Simulation summary

- Y2Rh2Au [P4/mbm]: r2SCAN ΔEf -0.83 eV per atom
- IrPr2LiO6 [P21/c]: r2SCAN bulk modulus 116 GPa
- VAgI4 [C2/m]: r2SCAN+U+rVV10 volume 32.8 Å³ per atom
- PdNi2MgN [P4/mmm]: r2SCAN average Bader volume of Mg 4.9 Å3, average Bader volume of Ni 11.2 Å3, average Bader volume of Pd 20.9 Å3, average Bader volume of N 9.9 Å3